CdNa2Si (110) surface in F-43m, 4.9 Å thin film
functional: DFT-PBE
remark: doubtful
electronic DOS in a window of about ±0.2 eV centered on the Fermi energy: 0.107 states/eV per atom

3R-niobium disulphide in R3m, 2D sheet, thickness of 4 layers
functional: PBE+D3(BJ)
electronic DOS in a window of about ±0.2 eV centered on the Fermi energy: 0.849 states/eV per atom

rock-salt niobium(IV) carbide (001) surface in Fm-3m, 11.1 Å thin film
functional: optB88-vdW
electronic DOS in a window of about ±0.2 eV centered on the Fermi energy: 0.369 states/eV per atom

AuPd, (001)-cut slab, ~12 Å thick ({111} of the parent cubic lattice), outermost Pd replaced by Ag
functional: DFT-PBEsol
electronic DOS in a window of about ±0.2 eV centered on the Fermi energy: 0.394 states/eV per atom

zirconium monosulfide (10-10) surface in P63/mmc, 11.6 Å thin film
functional: DFT (LDA)
electronic DOS in a window of about ±0.2 eV centered on the Fermi energy: 0.533 states/eV per atom

Pt2Mo-type Ni2V (001) surface in Immm, 7.4 Å thin film
functional: DFT-PBEsol
electronic DOS in a window of about ±0.2 eV centered on the Fermi energy: 1.368 states/eV per atom

Pd in Fm-3m
functional: revPBE
electronic DOS in a window of about ±0.2 eV centered on the Fermi energy: 2.236 states/eV per atom
Fermi-surface average of vF: 2.798 10⁵ m/s

HfN2Nb (001) surface in Pmmn, 5.3 Å thin film
functional: optB88-vdW
electronic DOS in a window of about ±0.2 eV centered on the Fermi energy: 0.630 states/eV per atom

β-cobalt metal (111) surface, 10.0 Å thin film
functional: DFT-PBEsol
electronic DOS in a window of about ±0.2 eV centered on the Fermi energy: 1.119 states/eV per atom
spin polarisation of the electronic states near the Fermi level: -71.93 %
maximum spin magnetic moment on a single atom: 1.756 μB

Al4CuRu (11-20) surface in R-3m, 8.2 Å thin film
functional: DFT-PBEsol
electronic DOS in a window of about ±0.2 eV centered on the Fermi energy: 0.477 states/eV per atom

C3HfNbTa in I4mm
functional: rSCAN
electronic DOS in a window of about ±0.2 eV centered on the Fermi energy: 0.305 states/eV per atom

HfN2Ti (001) surface in Pmmn, 5.3 Å thin film
functional: DFT-PBE
electronic DOS in a window of about ±0.2 eV centered on the Fermi energy: 0.409 states/eV per atom